According to r2SCAN, Ho3Tl5 (space group Cmcm) (remark: 4f levels left out) has a calculated energy gap of 0.00 eV.

At the r2SCAN+rVV10 level, a neutral Cu vacancy defect in chalcopyrite GaCuTe₂ (space group No. 122) shows a change in net magnetic moment per vacancy of 0.00 μB.